DFT results

isolated neutral K–Rb diatomic system, pair energy minus the sum of the isolated-atom energies, lowest state found | scalar-relativistic CCSD(T) (remark: not checked against measurements) | interaction energy (0.4 Å apart) 2528.0 eV | interaction energy (0.45 Å apart) 1794.2 eV | interaction energy (0.5 Å apart) 1304.8 eV | interaction energy (0.6 Å apart) 752.9 eV | interaction energy (0.7 Å apart) 475.8 eV | interaction energy (0.8 Å apart) 316.0 eV
isolated neutral Ar–Ag diatomic system, pair energy minus the sum of the isolated-atom energies, lowest state found | scalar-relativistic Hartree-Fock (remark: not checked against measurements) | interaction energy (0.25 Å apart) 8930.1 eV | interaction energy (0.3 Å apart) 5965.5 eV | interaction energy (0.35 Å apart) 4085.5 eV | interaction energy (0.4 Å apart) 2853.2 eV | interaction energy (0.45 Å apart) 2060.3 eV | interaction energy (0.5 Å apart) 1526.3 eV
isolated neutral Li–Te diatomic system, pair energy minus the sum of the isolated-atom energies, lowest state found | scalar-relativistic PBE0 (remark: not checked against measurements) | interaction energy (0.1 Å apart) 10378.1 eV | interaction energy (0.125 Å apart) 7169.8 eV | interaction energy (0.15 Å apart) 5239.8 eV | interaction energy (0.2 Å apart) 3120.0 eV | interaction energy (0.25 Å apart) 1991.0 eV | interaction energy (0.3 Å apart) 1320.8 eV
isolated neutral Cr–Pd diatomic system, pair energy minus the sum of the isolated-atom energies, lowest state found | scalar-relativistic MP2 (remark: not checked against measurements) | interaction energy (1.3 Å apart) 25.12 eV | interaction energy (1.4 Å apart) 14.97 eV | interaction energy (2 Å apart) -0.157 eV | interaction energy (2.2 Å apart) -0.631 eV
isolated neutral Ca–Y diatomic system, pair energy minus the sum of the isolated-atom energies, lowest state found | scalar-relativistic CCSD(T) (remark: not checked against measurements; less sure, as one determinant describes the pair poorly) | interaction energy (2.2 Å apart) 2.940 eV | interaction energy (2.4 Å apart) 1.832 eV
isolated neutral Be–Sc diatomic system, pair energy minus the sum of the isolated-atom energies, lowest state found | scalar-relativistic Hartree-Fock (remark: not checked against measurements) | interaction energy (0.3 Å apart) 870.0 eV | interaction energy (0.35 Å apart) 602.5 eV | interaction energy (0.4 Å apart) 432.3 eV | interaction energy (0.45 Å apart) 321.3 eV | interaction energy (0.5 Å apart) 246.7 eV | interaction energy (0.6 Å apart) 154.6 eV
isolated neutral N–Cu diatomic system, pair energy minus the sum of the isolated-atom energies, lowest state found | scalar-relativistic MP2 (remark: not checked against measurements) | interaction energy (0.9 Å apart) 40.73 eV | interaction energy (1 Å apart) 24.04 eV | interaction energy (1.1 Å apart) 13.44 eV | interaction energy (1.2 Å apart) 6.930 eV | interaction energy (1.3 Å apart) 2.983 eV | interaction energy (1.4 Å apart) 0.762 eV
an isolated pair of neutral He and Ti atoms, lowest electronic state found, relative to the separate atoms | scalar-relativistic Hartree-Fock (remark: not checked against measurements) | interaction energy (2 Å apart) 0.871 eV | interaction energy (2.2 Å apart) 0.640 eV | interaction energy (2.4 Å apart) 0.470 eV
isolated neutral Ge–Pb diatomic system, pair energy minus the sum of the isolated-atom energies, lowest state found | scalar-relativistic Hartree-Fock (remark: not checked against measurements; lacks spin-orbit coupling, which matters here) | interaction energy (1.8 Å apart) 7.191 eV | interaction energy (2 Å apart) 2.486 eV | interaction energy (2.2 Å apart) 0.390 eV | interaction energy (2.4 Å apart) -0.570 eV
isolated neutral H–K diatomic system, pair energy minus the sum of the isolated-atom energies, lowest state found | scalar-relativistic LDA (remark: not checked against measurements) | interaction energy (1.2 Å apart) 3.162 eV | interaction energy (1.3 Å apart) 1.707 eV | interaction energy (1.4 Å apart) 0.602 eV | interaction energy (1.5 Å apart) -0.232 eV | interaction energy (1.6 Å apart) -0.852 eV | interaction energy (1.8 Å apart) -1.618 eV
an isolated pair of neutral Rb and Bi atoms, lowest electronic state found, relative to the separate atoms | scalar-relativistic r²SCAN (remark: not checked against measurements; lacks spin-orbit coupling, which matters here) | interaction energy (1.1 Å apart) 191.9 eV | interaction energy (1.2 Å apart) 130.4 eV | interaction energy (1.3 Å apart) 90.01 eV | interaction energy (1.4 Å apart) 62.71 eV | interaction energy (1.5 Å apart) 43.91 eV | interaction energy (1.6 Å apart) 30.82 eV
isolated neutral Nb–Sb diatomic system, pair energy minus the sum of the isolated-atom energies, lowest state found | scalar-relativistic LDA (remark: not checked against measurements) | interaction energy (2.4 Å apart) -3.935 eV
isolated neutral Zn–Au diatomic system, pair energy minus the sum of the isolated-atom energies, lowest state found | scalar-relativistic ωB97M-V (remark: not checked against measurements) | interaction energy (0.8 Å apart) 485.6 eV | interaction energy (0.9 Å apart) 297.6 eV | interaction energy (1 Å apart) 187.3 eV | interaction energy (1.1 Å apart) 119.8 eV | interaction energy (1.2 Å apart) 76.50 eV | interaction energy (1.3 Å apart) 48.56 eV
isolated neutral Rb–Lu diatomic system, pair energy minus the sum of the isolated-atom energies, lowest state found | scalar-relativistic CCSD(T) (remark: not checked against measurements) | interaction energy (0.45 Å apart) 4314.6 eV | interaction energy (0.5 Å apart) 3104.0 eV | interaction energy (0.6 Å apart) 1624.9 eV | interaction energy (0.7 Å apart) 909.8 eV | interaction energy (0.8 Å apart) 546.0 eV | interaction energy (0.9 Å apart) 341.6 eV
isolated neutral Mg–Ta diatomic system, pair energy minus the sum of the isolated-atom energies, lowest state found | scalar-relativistic LDA (remark: not checked against measurements; lacks spin-orbit coupling, which matters here) | interaction energy (0.9 Å apart) 158.3 eV | interaction energy (1 Å apart) 104.8 eV | interaction energy (1.1 Å apart) 69.10 eV | interaction energy (1.2 Å apart) 45.64 eV | interaction energy (1.3 Å apart) 30.37 eV | interaction energy (1.4 Å apart) 20.41 eV
isolated neutral Rb–Hg diatomic system, pair energy minus the sum of the isolated-atom energies, lowest state found | scalar-relativistic PBE0 (remark: not checked against measurements) | interaction energy (0.35 Å apart) 10069.0 eV | interaction energy (0.4 Å apart) 6950.7 eV | interaction energy (0.45 Å apart) 4892.8 eV | interaction energy (0.5 Å apart) 3479.4 eV | interaction energy (0.6 Å apart) 1880.3 eV | interaction energy (0.7 Å apart) 1100.5 eV
isolated neutral Be–C diatomic system, pair energy minus the sum of the isolated-atom energies, lowest state found | scalar-relativistic LDA (remark: not checked against measurements) | interaction energy (1.2 Å apart) 0.252 eV | interaction energy (1.3 Å apart) -1.179 eV | interaction energy (1.4 Å apart) -2.335 eV
isolated neutral Cl–Cu diatomic system, pair energy minus the sum of the isolated-atom energies, lowest state found | scalar-relativistic PBE0 (remark: not checked against measurements) | interaction energy (1.8 Å apart) -3.033 eV
homonuclear pair of neutral neon atoms in isolation, pair energy minus the sum of the isolated-atom energies, lowest state found | scalar-relativistic Hartree-Fock (remark: the same calculation in r2SCAN missed its lab check on noble gases' repulsion below 80 eV) | interaction energy (0.8 Å apart) 66.04 eV | interaction energy (0.9 Å apart) 50.94 eV | interaction energy (1 Å apart) 35.83 eV | interaction energy (1.1 Å apart) 24.52 eV | interaction energy (1.2 Å apart) 15.49 eV | interaction energy (1.3 Å apart) 9.759 eV
isolated neutral Kr–Cd diatomic system, pair energy minus the sum of the isolated-atom energies, lowest state found | scalar-relativistic LDA (remark: not checked against measurements) | interaction energy (2.2 Å apart) 2.227 eV | interaction energy (2.4 Å apart) 1.115 eV | interaction energy (2.6 Å apart) 0.535 eV | interaction energy (2.8 Å apart) 0.229 eV | interaction energy (3 Å apart) 0.070 eV | interaction energy (3.25 Å apart) -0.019 eV
isolated neutral Rb–Re diatomic system, pair energy minus the sum of the isolated-atom energies, lowest state found | scalar-relativistic MP2 (remark: not checked against measurements; lacks spin-orbit coupling, which matters here; less sure, as one determinant describes the pair poorly) | interaction energy (2 Å apart) 4.195 eV | interaction energy (2.6 Å apart) 1.071 eV | interaction energy (2.8 Å apart) 0.778 eV | interaction energy (3 Å apart) 0.327 eV
an isolated pair of neutral Fe and Pt atoms, lowest electronic state found, relative to the separate atoms | scalar-relativistic Hartree-Fock (remark: not checked against measurements) | interaction energy (0.7 Å apart) 736.5 eV | interaction energy (0.8 Å apart) 418.0 eV | interaction energy (0.9 Å apart) 247.0 eV
isolated neutral Ni–Zn diatomic system, pair energy minus the sum of the isolated-atom energies, lowest state found | scalar-relativistic CCSD(T) (remark: not checked against measurements) | interaction energy (2.2 Å apart) -0.265 eV
isolated neutral Ti–Mo diatomic system, pair energy minus the sum of the isolated-atom energies, lowest state found | scalar-relativistic r²SCAN (remark: not checked against measurements) | interaction energy (0.6 Å apart) 895.6 eV | interaction energy (0.7 Å apart) 523.8 eV | interaction energy (0.8 Å apart) 299.4 eV